Calculations on C₁₄H₁₃Ag₂NO₅P₂ (P1̄) with r2SCAN+rVV10 yield an Ag 4d electron count per atom (filled states) of 9.9, a silver 4d band centre (filled states only, valence band top at zero) of -1.58 eV, a C 2p electron count per atom (filled states) of 2.9, a carbon 2p band centre (filled states only, valence band top at zero) of -4.81 eV, a P 3p electron count per atom (filled states) of 1.3 and a phosphorus 3p band centre (filled states only, valence band top at zero) of -6.27 eV.
Calculations on Sc2Ta4Zn3C3 (C2/c) with r²SCAN yield a Sc 3d electron count per atom (filled states) of 1.8, an EF-referenced center of mass of the occupied Sc 3d partial DOS of -2.30 eV, a Ta 5d electron count per atom (filled states) of 4.1, an EF-referenced center of mass of the occupied Ta 5d partial DOS of -3.04 eV, a Zn 3d electron count per atom (filled states) of 9.9 and an EF-referenced center of mass of the occupied Zn 3d partial DOS of -7.11 eV.
Calculations on La₄HfN₅ (I4) with r²SCAN yield a N 2p electron count per atom (filled states) of 4.0 and an EF-referenced center of mass of the occupied N 2p partial DOS of -2.95 eV.
Calculations on C₂₀H₂₈CuN₁₀O₈ (P1̄) with r2SCAN+rVV10 yield a Cu 3d electron count per atom (filled states) of 9.3, a copper 3d band centre (filled states only, valence band top at zero) of -2.12 eV, a C 2p electron count per atom (filled states) of 2.7, a carbon 2p band centre (filled states only, valence band top at zero) of -5.63 eV, an O 2p electron count per atom (filled states) of 4.5 and an oxygen 2p band centre (filled states only, valence band top at zero) of -3.49 eV.
With r²SCAN, we obtain for Sn3(AsO4)F3 (R3) a Sn 5s electron count per atom (filled states) of 1.7, a tin 5s band centre (filled states only, valence band top at zero) of -3.14 eV, a Sn 5p electron count per atom (filled states) of 1.0, a tin 5p band centre (filled states only, valence band top at zero) of -2.85 eV, an As 4s electron count per atom (filled states) of 0.5 and an arsenic 4s band centre (filled states only, valence band top at zero) of -9.19 eV.
Calculations on ZnInMoF₆ (P312) with r2SCAN+U yield a Mo 4d electron count per atom (filled states) of 3.8, a molybdenum 4d band centre (filled states only, valence band top at zero) of -2.78 eV, a F 2p electron count per atom (filled states) of 5.7 and a fluorine 2p band centre (filled states only, valence band top at zero) of -4.80 eV.
Calculations on Sc2CoNiGa (Imm2) with r²SCAN yield a Ga 4s electron count per atom (filled states) of 1.3, an EF-referenced center of mass of the occupied Ga 4s partial DOS of -7.13 eV, a Ga 4p electron count per atom (filled states) of 2.7 and an EF-referenced center of mass of the occupied Ga 4p partial DOS of -2.98 eV.
With r²SCAN, we obtain for Ni₆Sb₂P (P6̄2m) a P 3p electron count per atom (filled states) of 3.8 and an EF-referenced center of mass of the occupied P 3p partial DOS of -6.35 eV.
With r²SCAN, we obtain for NdOs₂B₂ (Fddd) a Nd 5d electron count per atom (filled states) of 2.0, an EF-referenced center of mass of the occupied Nd 5d partial DOS of -2.73 eV, an Os 5d electron count per atom (filled states) of 6.9, an EF-referenced center of mass of the occupied Os 5d partial DOS of -2.86 eV, a B 2p electron count per atom (filled states) of 2.5 and an EF-referenced center of mass of the occupied B 2p partial DOS of -3.61 eV.
Calculations on Tl₃Bi₂InS₆ (C2/m) with r2SCAN+rVV10 yield a Tl 6s electron count per atom (filled states) of 1.9, a thallium 6s band centre (filled states only, valence band top at zero) of -4.39 eV, a Tl 6p electron count per atom (filled states) of 1.0, a Bi 6s electron count per atom (filled states) of 2.0, a bismuth 6s band centre (filled states only, valence band top at zero) of -9.93 eV and a Bi 6p electron count per atom (filled states) of 2.1.
With r²SCAN, we obtain for Mg₂HfRh₄Ga (P4/mmm) a Hf 5d electron count per atom (filled states) of 2.9, an EF-referenced center of mass of the occupied Hf 5d partial DOS of -3.10 eV, a Rh 4d electron count per atom (filled states) of 8.6, an EF-referenced center of mass of the occupied Rh 4d partial DOS of -2.58 eV, a Ga 4s electron count per atom (filled states) of 1.2 and an EF-referenced center of mass of the occupied Ga 4s partial DOS of -7.26 eV.
With r²SCAN, we obtain for KPaN2 (R-3m) a K 3p electron count per atom (filled states) of 6.0, a potassium 3p band centre (filled states only, valence band top at zero) of -13.96 eV, a Pa 6d electron count per atom (filled states) of 2.0, a protactinium 6d band centre (filled states only, valence band top at zero) of -2.25 eV, a Pa 5f electron count per atom (filled states) of 1.6 and a protactinium 5f band centre (filled states only, valence band top at zero) of -1.05 eV.
With r²SCAN, we obtain for NiRh₄CuAl₂ (P4/mmm) a Ni 3d electron count per atom (filled states) of 8.6, an EF-referenced center of mass of the occupied Ni 3d partial DOS of -2.47 eV, a Rh 4d electron count per atom (filled states) of 8.5, an EF-referenced center of mass of the occupied Rh 4d partial DOS of -2.64 eV, a Cu 3d electron count per atom (filled states) of 9.7 and an EF-referenced center of mass of the occupied Cu 3d partial DOS of -2.38 eV.
With r²SCAN, we obtain for FeRh₄Pt (P4/mmm) a Fe 3d electron count per atom (filled states) of 6.5, an EF-referenced center of mass of the occupied Fe 3d partial DOS of -3.65 eV, a Rh 4d electron count per atom (filled states) of 8.2, an EF-referenced center of mass of the occupied Rh 4d partial DOS of -2.97 eV, a Pt 5d electron count per atom (filled states) of 8.8 and an EF-referenced center of mass of the occupied Pt 5d partial DOS of -3.88 eV.
With r²SCAN, we obtain for La₂₁Fe₈Sn₇C₁₂ (Fm3̄m) a La 5d electron count per atom (filled states) of 2.0, an EF-referenced center of mass of the occupied La 5d partial DOS of -1.97 eV, a La 4f electron count per atom (filled states) of 0.1, an EF-referenced center of mass of the occupied La 4f partial DOS of -1.54 eV, a Fe 3d electron count per atom (filled states) of 6.6 and an EF-referenced center of mass of the occupied Fe 3d partial DOS of -2.64 eV.
With r²SCAN, we obtain for SrPdPtGe₂ (P4/nmm) a Pd 4d electron count per atom (filled states) of 9.3, an EF-referenced center of mass of the occupied Pd 4d partial DOS of -3.44 eV, a Pt 5d electron count per atom (filled states) of 9.0, an EF-referenced center of mass of the occupied Pt 5d partial DOS of -3.88 eV, a Ge 4s electron count per atom (filled states) of 1.5 and an EF-referenced center of mass of the occupied Ge 4s partial DOS of -8.85 eV.
With r²SCAN, we obtain for CaZn₃ (Pnma) a Zn 3d electron count per atom (filled states) of 10 and an EF-referenced center of mass of the occupied Zn 3d partial DOS of -7.38 eV.
With r2SCAN+rVV10, we obtain for K₂ZnGeBr₆ (R3) a Ge 4p electron count per atom (filled states) of 1.7, a Br 4p electron count per atom (filled states) of 5.5 and a bromine 4p band centre (filled states only, valence band top at zero) of -2.03 eV.
With r²SCAN, we obtain for Rb₃HoTm₂O₆ (C2/m) a Rb 4p electron count per atom (filled states) of 5.9, a rubidium 4p band centre (filled states only, valence band top at zero) of -10.03 eV, a Ho 5d electron count per atom (filled states) of 1.3, a holmium 5d band centre (filled states only, valence band top at zero) of -1.68 eV, a Tm 5d electron count per atom (filled states) of 1.3 and a thulium 5d band centre (filled states only, valence band top at zero) of -1.67 eV.
With r²SCAN, we obtain for HfNi₉Sn₂ (P4/mmm) a Sn 5p electron count per atom (filled states) of 3.0 and an EF-referenced center of mass of the occupied Sn 5p partial DOS of -4.57 eV.
Calculations on ZrPt₉Sn₂ (P4/mmm) with r²SCAN yield a Sn 5p electron count per atom (filled states) of 2.5 and an EF-referenced center of mass of the occupied Sn 5p partial DOS of -5.43 eV.
With r²SCAN, we obtain for Cu3(AsO4)2 (P-1) a Cu 3d electron count per atom (filled states) of 9.2, a copper 3d band centre (filled states only, valence band top at zero) of -1.92 eV, an As 4s electron count per atom (filled states) of 0.5, an arsenic 4s band centre (filled states only, valence band top at zero) of -9.46 eV, an As 4p electron count per atom (filled states) of 1.2 and an arsenic 4p band centre (filled states only, valence band top at zero) of -5.60 eV.
Calculations on BaSrPdIn (R3m) with r2SCAN+rVV10 yield an In 5p electron count per atom (filled states) of 2.7 and an EF-referenced center of mass of the occupied In 5p partial DOS of -1.72 eV.
Calculations on BaRh₂Sn₃ (Cmcm) with r²SCAN yield a Ba 5p electron count per atom (filled states) of 6.0, an EF-referenced center of mass of the occupied Ba 5p partial DOS of -14.16 eV, a Rh 4d electron count per atom (filled states) of 8.5, an EF-referenced center of mass of the occupied Rh 4d partial DOS of -2.64 eV, a Sn 5s electron count per atom (filled states) of 1.4 and an EF-referenced center of mass of the occupied Sn 5s partial DOS of -8.09 eV.